Computed values

- Sr2MnFeO6 in P4/mmm: r2SCAN+U D_calc 5.59 g/cc, ΔE vs. competing phases 26 meV per atom, electronic density of states at the Fermi level N(EF) 0.26 per eV per atom
- CuAl2-type FeSn₂: r2SCAN D_calc 8.45 g/cc, ΔE vs. competing phases 124 meV per atom, cohesive energy (E_coh) 3.60 eV per atom, electronic density of states at the Fermi level N(EF) 0.18 per eV per atom
- KNi₂As₂ in I4/mmm, no. 139: PBE D_calc 4.93 g/cc, cohesive energy (E_coh) 3.65 eV per atom, electronic density of states at the Fermi level N(EF) 0.60 per eV per atom
- MgAgAs-type LuNiSb: r2SCAN+rVV10 D_calc 9.91 g/cc, ΔE vs. competing phases -156 meV per atom, cohesive energy (E_coh) 5.07 eV per atom
- KBaPt in Cmcm, no. 63: PBE D_calc 4.89 g/cc, ΔE vs. competing phases 103 meV per atom, cohesive energy (E_coh) 3.19 eV per atom, electronic density of states at the Fermi level N(EF) 0.52 per eV per atom
- HgTi(AsO₄)₂ in C2/m, no. 12: r2SCAN+rVV10 D_calc 5.24 g/cc, ΔE vs. competing phases 28 meV per atom, cohesive energy (E_coh) 4.60 eV per atom
- TlMgCl₃ in Pnma, no. 62: r2SCAN+rVV10 D_calc 4.59 g/cc, ΔE vs. competing phases -19 meV per atom, cohesive energy (E_coh) 3.47 eV per atom
- Au₃TaTe₄ in P4̄3m, no. 215: r2SCAN+rVV10 D_calc 8.88 g/cc, ΔE vs. competing phases 5 meV per atom, cohesive energy (E_coh) 3.92 eV per atom